Calculations on tetragonal Cu2Pt2Ti (space group I4/mmm) with PBEsol+DMFT yield a largest screened d-shell local moment in the paramagnetic phase of 0.215 Bohr magnetons, a largest equal-time local magnetic moment of any d shell of 1.584 Bohr magnetons and a quasi-particle mass in units of the bare band mass of 1.138.
With PBEsol+DMFT, we obtain for B2 MnPd (space group Pm-3m) (ε_biax = +1% in the (110) plane) (remark: not the ground state) a largest screened d-shell local moment in the paramagnetic phase of 3.987 Bohr magnetons and a largest equal-time local magnetic moment of any d shell of 4.062 Bohr magnetons.
Calculations on SrMn2P2 (space group P-3m1) with PBEsol+DMFT yield a largest screened d-shell local moment in the paramagnetic phase of 1.962 Bohr magnetons and a largest equal-time local magnetic moment of any d shell of 2.649 Bohr magnetons.
With PBEsol+DMFT, we obtain for cubic OTi4 (space group Pm-3m) (with the lattice vectors of Zr4O) a largest screened d-shell local moment in the paramagnetic phase of 0.460 Bohr magnetons, a largest equal-time local magnetic moment of any d shell of 1.771 Bohr magnetons and a quasi-particle mass in units of the bare band mass of 1.458.
With PBEsol+DMFT, we obtain for Ti2AgH2 (space group I4/mmm) a largest screened d-shell local moment in the paramagnetic phase of 0.233 Bohr magnetons, a largest equal-time local magnetic moment of any d shell of 1.660 Bohr magnetons and a quasi-particle mass in units of the bare band mass of 1.245.
Calculations on Cu2Sb-type manganese aluminum germanide (space group P4/nmm) (ε_biax = -2% in the (110) plane) with PBEsol+DMFT yield a largest screened d-shell local moment in the paramagnetic phase of 1.963 Bohr magnetons and a largest equal-time local magnetic moment of any d shell of 2.587 Bohr magnetons.
With PBEsol+DMFT, we obtain for orthorhombic MgO4Ru (space group Pnc2) ((001)-plane biaxial strain: +1.6%, cell clamped out of plane) a largest screened d-shell local moment in the paramagnetic phase of 0.638 Bohr magnetons, a largest equal-time local magnetic moment of any d shell of 1.799 Bohr magnetons and a quasi-particle mass in units of the bare band mass of 1.460.
With PBEsol+DMFT, we obtain for FeCo4Pd (space group P2/m) a largest screened d-shell local moment in the paramagnetic phase of 2.460 Bohr magnetons and a largest equal-time local magnetic moment of any d shell of 2.722 Bohr magnetons.
With PBEsol+DMFT, we obtain for rhombohedral Ca2Co3Pt (space group R-3m) a largest screened d-shell local moment in the paramagnetic phase of 0.929 Bohr magnetons, a largest equal-time local magnetic moment of any d shell of 1.601 Bohr magnetons and a quasi-particle mass in units of the bare band mass of 2.880.
Calculations on cubic niobium carbide ([110], [001] shear strain component = +1.8%) with PBEsol+DMFT yield a largest screened d-shell local moment in the paramagnetic phase of 0.031 Bohr magnetons, a largest equal-time local magnetic moment of any d shell of 1.654 Bohr magnetons and a quasi-particle mass in units of the bare band mass of 1.058.
With PBEsol+DMFT, we obtain for tetragonal TiAl (titanium aluminide) (space group P4/mmm) (with the lattice vectors of MnAl) a largest screened d-shell local moment in the paramagnetic phase of 0.175 Bohr magnetons, a largest equal-time local magnetic moment of any d shell of 1.655 Bohr magnetons and a quasi-particle mass in units of the bare band mass of 1.182.
With PBEsol+DMFT, we obtain for orthorhombic AsMoP2Ta2 (space group Amm2) a largest screened d-shell local moment in the paramagnetic phase of 0.110 Bohr magnetons, a largest equal-time local magnetic moment of any d shell of 1.748 Bohr magnetons and a quasi-particle mass in units of the bare band mass of 1.059.
With PBEsol+DMFT, we obtain for CrB-type VB (space group Cmcm) (+2.4% biaxial strain in the (100) plane, other dimensions held) a largest screened d-shell local moment in the paramagnetic phase of 0.071 Bohr magnetons, a largest equal-time local magnetic moment of any d shell of 1.775 Bohr magnetons and a quasi-particle mass in units of the bare band mass of 1.191.
Calculations on trigonal Ir2Ru (space group P-3m1) with PBEsol+DMFT yield a largest screened d-shell local moment in the paramagnetic phase of 0.123 Bohr magnetons, a largest equal-time local magnetic moment of any d shell of 1.578 Bohr magnetons and a quasi-particle mass in units of the bare band mass of 1.081.
With PBEsol+DMFT, we obtain for hexagonal CNb2Pb (space group P63/mmc) a largest screened d-shell local moment in the paramagnetic phase of 0.000 Bohr magnetons, a largest equal-time local magnetic moment of any d shell of 1.704 Bohr magnetons and a quasi-particle mass in units of the bare band mass of 1.079.
With PBEsol+DMFT, we obtain for cubic MoSnZr6 (space group Pm-3) a largest screened d-shell local moment in the paramagnetic phase of 0.303 Bohr magnetons, a largest equal-time local magnetic moment of any d shell of 1.884 Bohr magnetons and a quasi-particle mass in units of the bare band mass of 1.040.
With PBEsol+DMFT, we obtain for tetragonal Al3Co4Sn (space group P4/mmm) (with the lattice vectors of Co4Al3Ge) a largest screened d-shell local moment in the paramagnetic phase of 0.263 Bohr magnetons, a largest equal-time local magnetic moment of any d shell of 1.306 Bohr magnetons and a quasi-particle mass in units of the bare band mass of 1.499.
With PBEsol+DMFT, we obtain for CuGaW2O6 (space group R3) (+1.6% biaxial strain in the (0001) plane, other dimensions held) a largest screened d-shell local moment in the paramagnetic phase of 0.005 Bohr magnetons, a largest equal-time local magnetic moment of any d shell of 0.206 Bohr magnetons and a quasi-particle mass in units of the bare band mass of 1.000.
Calculations on L12 FePt3 with PBEsol+DMFT (remark: not the ground state) yield a largest screened d-shell local moment in the paramagnetic phase of 2.922 Bohr magnetons and a largest equal-time local magnetic moment of any d shell of 3.058 Bohr magnetons.
Calculations on Mn4Pd3Pt (space group P4/mmm) with PBEsol+DMFT (remark: not the ground state) yield a largest screened d-shell local moment in the paramagnetic phase of 3.998 Bohr magnetons and a largest equal-time local magnetic moment of any d shell of 4.084 Bohr magnetons.
Calculations on rhombohedral NiSe (nickel selenide) (space group R-3m) (with the lattice vectors of NiTe) with PBEsol+DMFT yield a largest screened d-shell local moment in the paramagnetic phase of 0.128 Bohr magnetons, a largest equal-time local magnetic moment of any d shell of 1.084 Bohr magnetons and a quasi-particle mass in units of the bare band mass of 1.379.
Calculations on monoclinic B4FeRe3 (space group Pm) with PBEsol+DMFT yield a largest screened d-shell local moment in the paramagnetic phase of 1.252 Bohr magnetons, a largest equal-time local magnetic moment of any d shell of 2.079 Bohr magnetons and a quasi-particle mass in units of the bare band mass of 2.049.
Calculations on rhombohedral Ti2Y (space group R-3m) (with the lattice vectors of YSc2) with PBEsol+DMFT yield a largest screened d-shell local moment in the paramagnetic phase of 0.410 Bohr magnetons, a largest equal-time local magnetic moment of any d shell of 1.762 Bohr magnetons and a quasi-particle mass in units of the bare band mass of 1.273.
Calculations on SbRuO3 (space group R3c) (on the lattice of SbCrO3) with PBEsol+DMFT yield a largest screened d-shell local moment in the paramagnetic phase of 0.342 Bohr magnetons, a largest equal-time local magnetic moment of any d shell of 1.325 Bohr magnetons and a quasi-particle mass in units of the bare band mass of 1.481.
With PBEsol+DMFT, we obtain for BaSr3Co2Pd2N2 (space group Fmmm) a largest screened d-shell local moment in the paramagnetic phase of 1.599 Bohr magnetons and a largest equal-time local magnetic moment of any d shell of 1.967 Bohr magnetons.
Calculations on tetragonal CoCu2HfSe4 (space group I-42m) with PBEsol+DMFT yield a largest screened d-shell local moment in the paramagnetic phase of 2.767 Bohr magnetons and a largest equal-time local magnetic moment of any d shell of 2.822 Bohr magnetons.
With PBEsol+DMFT, we obtain for tetragonal AuCo2Cu (space group P4/mmm) a largest screened d-shell local moment in the paramagnetic phase of 1.546 Bohr magnetons, a largest equal-time local magnetic moment of any d shell of 1.829 Bohr magnetons and a quasi-particle mass in units of the bare band mass of 7.750.
Calculations on Mn2CoSn (space group F-43m) (-2.4% uniaxial strain along [111]) with PBEsol+DMFT yield a largest screened d-shell local moment in the paramagnetic phase of 3.526 Bohr magnetons and a largest equal-time local magnetic moment of any d shell of 3.682 Bohr magnetons.
Calculations on spinel CdO4Rh2 with PBEsol+DMFT yield a largest screened d-shell local moment in the paramagnetic phase of 0.000 Bohr magnetons and a largest equal-time local magnetic moment of any d shell of 0.986 Bohr magnetons.
Calculations on tetragonal NbSnY (space group P4/nmm) with PBEsol+DMFT yield a largest screened d-shell local moment in the paramagnetic phase of 0.125 Bohr magnetons, a largest equal-time local magnetic moment of any d shell of 1.751 Bohr magnetons and a quasi-particle mass in units of the bare band mass of 1.052.
Calculations on cubic BaIn3Ru (space group Pm-3m) with PBEsol+DMFT yield a largest screened d-shell local moment in the paramagnetic phase of 0.132 Bohr magnetons, a largest equal-time local magnetic moment of any d shell of 1.449 Bohr magnetons and a quasi-particle mass in units of the bare band mass of 1.081.
With PBEsol+DMFT, we obtain for hexagonal BMo2P (space group P63/mmc) a largest screened d-shell local moment in the paramagnetic phase of 0.086 Bohr magnetons, a largest equal-time local magnetic moment of any d shell of 1.724 Bohr magnetons and a quasi-particle mass in units of the bare band mass of 1.096.